Calculated properties

mBJ+SOC run on PbAt2 (P63mc, no. 186) finished: calculated min. direct gap = 1.026 eV
evGW0@r2SCAN run on ordered Ba0.5Ca0.5Al2Se2Te2 (C222, no. 21) finished: calculated min. direct gap = 3.950 eV, optical transition energy (median) = 6.686 eV